Calculated properties

- amorphous SiO2 surface with an OH density of 4.1 nm⁻², reaction O-[C5H13O2Si]* + Hf(MeCp)2Me(OMe) → O-Hf(MeCp)2(OMe)* + [C5H13O2Si]Me (Hf(MeCp)2Me(OMe) = methoxo(methyl)bis(methylcyclopentadienyl)hafnium) at a full inhibitor layer of trimethoxy(propyl)silane (bound by Si(nPr)(OMe)3 + H* → SiC5H13O2* + CH4O; 2.8 per nm²), 1.45 nm² cell, gas at 10 Pa: transition-state theory on r2SCAN+rVV10 (remark: not checked against measurements; from a constrained structure, not a true saddle; one patch of a glass that a learned potential made; the slab has a lower form; with estimated vibrations) Arrhenius parameter Ea for the rate constant from the adsorbed state at 250 °C 3.72 eV, log10(A / s⁻¹) for the reaction from the adsorbed state at 250 °C 11.2, log k (base 10, k in s⁻¹) for the surface reaction from the adsorbed state at 250 °C -24.7, log10 of the reactive sticking probability at 250 °C -37.8
- amorphous Si3N4 with 4.3 NH2 and 4.3 NH per 100 Å² of surface, reaction N-H* + Ru(tmm)(CO)3 → N-Ru(CO)3(tmm·H)* (Ru(tmm)(CO)3 = tricarbonyl(trimethylenemethane)ruthenium) at a full inhibitor layer of dichlorodimethylsilane (bound by SiMe2Cl2 + H* → SiC2H6Cl* + HCl; 2.6 per nm²), 1.16 nm² cell, gas at 10 Pa: transition-state theory on ωB97M-V//r2SCAN+rVV10 (remark: not checked against measurements; from a constrained structure, not a true saddle; its edge-sharing tetrahedra may be unusually reactive; one patch of a glass that a learned potential made; the slab has a lower form; with estimated vibrations) Arrhenius parameter Ea for the rate constant from the adsorbed state at 250 °C 2.52 eV, log k (base 10, k in s⁻¹) for the surface reaction from the adsorbed state at 250 °C -11.1, log10 of the reverse rate constant in s⁻¹ at 250 °C 12.2, log10 of forward reaction events per site per second at 250 °C, disregarding the reverse reaction -19.7
- bare Ru(0001) slab, reaction Ta(NtBu)(NMe2)3 → C10H26N4Ta* + H* (by C-H scission; Ta(NtBu)(NMe2)3 = (tert-butylimido)tris(dimethylamido)tantalum) at a full inhibitor layer of aniline (bound by aniline → C6H6N* + ½ H2; 1.9 per nm²), 1.57 nm² cell, gas at 10 Pa: transition-state theory on optB88-vdW//r2SCAN+rVV10 (remark: not checked against measurements; with estimated vibrations) Arrhenius parameter Ea for the rate constant from the adsorbed state at 250 °C 0.63 eV, log k (base 10, k in s⁻¹) for the surface reaction from the adsorbed state at 250 °C 2.8, log10 of the reverse rate constant in s⁻¹ at 250 °C 7.7, log10 of the reactive sticking probability at 250 °C -5.9
- bare W(110) slab, reaction [C6H5N]H* + Mo(NtBu)2(NMe2)2 → [C6H5N]Mo(NtBu)2(NMe2)* + HNMe2 (Mo(NtBu)2(NMe2)2 = bis(tert-butylimido)bis(dimethylamido)molybdenum) at a full inhibitor layer of aniline (bound by aniline → C6H6N* + ½ H2; 2.0 per nm²), 1.48 nm² cell, gas at 10 Pa: transition-state theory on r2SCAN+rVV10 (remark: not checked against measurements; from a constrained structure, not a true saddle; with estimated vibrations) Arrhenius parameter Ea for the rate constant from the adsorbed state at 250 °C 0.27 eV, log10(A / s⁻¹) for the reaction from the adsorbed state at 250 °C 9.3, log k (base 10, k in s⁻¹) for the surface reaction from the adsorbed state at 250 °C 6.7, log10 of the reverse rate constant in s⁻¹ at 250 °C 8.0, log10 of the reactive sticking probability at 250 °C -3.0